Simulation summary

## BaIr4In6 (I-42m)
DFT (r2SCAN) results
R at λ = 450 nm: 39 %
R at λ = 550 nm: 43 %
R at λ = 633 nm: 41 %
R at λ = 650 nm: 42 %

## Cu2La2O2SeS (#99)
DFT (r2SCAN) results
magnitude of C_Q(S): 4.19 MHz
highest nuclear quadrupole resonance frequency of sulfur: 2.10 MHz

## Sr2Ir2Al3 (C2/m)
DFT (r2SCAN) results
unscreened intraband plasma energy: 3.21 eV
minimum Drude plasma frequency over polarization directions: 2.12 eV
lowest plasmon excitation energy: 13.81 eV
localized surface plasmon resonance quality factor −ε_1/ε_2 at 633 nm: 0.32
absorptance averaged over the solar spectrum in the opaque limit: 45 %
daylight transmittance of a 10 nm film: 41 %

## Mg2VSbO6 (R3)
DFT (r2SCAN) results
largest magnetic moment from the spin density integrated over an atomic sphere: 1.51 μ_B

## La3Mg2Au3Sn (Amm2)
DFT (r2SCAN) results
color coordinate L*: 80
a* (CIELAB colour): -2
b* value: 3
C*: 4

## LaNiPdSnSb (P4/nmm)
DFT (r2SCAN) results
magnitude of C_Q(Sb): 32.3 MHz
highest nuclear quadrupole resonance frequency of antimony: 9.70 MHz

## CsBCl3 (#58)
r2SCAN+rVV10 results
density of states effective mass for electrons: 2.2 m_0
300 K effective density of conduction-band states N_C: 8e+19 cm⁻³
spacing of the two lowest CBs: 0.00 eV
hole effective mass m_p*: 6.5 m_0
m*_DOS,h: 12 m_0
effective density of states in the valence band at 300 K: 9.9e+20 cm⁻³

## Pt3Fe13 (#38)
DFT (r2SCAN) results
bulk modulus K: 192 GPa

## Hf2TaIr (P4/mmm)
DFT (r2SCAN) results
ε″ (interband, 3 eV): 13
ε″ (interband, 5 eV): 13

## GaMn2C (#166)
DFT (r2SCAN) results
3d-projected electron count per Mn site in the occupied bands: 5.6
occupied Mn 3d band centre relative to E_F: -2.83 eV
4s-projected electron count per Ga site in the occupied bands: 1.2
occupied Ga 4s band centre relative to E_F: -6.82 eV
4p-projected electron count per Ga site in the occupied bands: 2.3
occupied Ga 4p band centre relative to E_F: -3.90 eV

## titanium diphosphide (#62)
DFT (r2SCAN) results
R at λ = 450 nm: 52 %
R at λ = 550 nm: 52 %
R at λ = 633 nm: 49 %
R at λ = 650 nm: 49 %

## ZrBa2O3 (#71)
DFT (r2SCAN) results
ε″ (interband, 3 eV): 2.7
ε″ (interband, 5 eV): 3.0

## Al2PdZr (#63)
DFT (r2SCAN) results
Re ε_r at 633 nm wavelength: 0.53
Im(ε) at 633 nm: 24

## IrSiSe (P21/c)
r2SCAN shifted to the HSE06 gap results
calculated absorption onset relative to the band gap: 0.13 eV
direct absorption edge (α = 10 μm⁻¹): 2.11 eV
589 nm absorption coefficient due to k-conserving transitions: 10 per μm
theoretical maximum power conversion efficiency of a 0.5 μm thick solar cell from direct absorption: 25.3 %

## ordered LaZnIn0.5Ga0.5 (#156)
DFT (r2SCAN) results
worst-axis resistivity scaling figure of merit ρ_0 × λ: 311 ×10⁻¹⁶ Ω m²

## CoFeNb (#74)
DFT (r2SCAN) results
average Bader volume of Nb: 14.9 Å³
average Bader volume of Fe: 12.4 Å³
average Bader volume of Co: 13.0 Å³